Simulation summary

Q: What does rev-vdW-DF2 give for an ordered monolayer of the alkyne C20H38 (R-C≡CH → RCC* + ½ H2, R = octadecyl) on pristine (111) facet of Rh (Γ = 5.36 molecules nm⁻², 1/cell)?
A: The gauche defect count of the molecular tails is 0 per cell, the average number of molecule–surface bonds is 5 per molecule and the avg. bond length, adsorbate C to substrate Rh is 2.06 Å.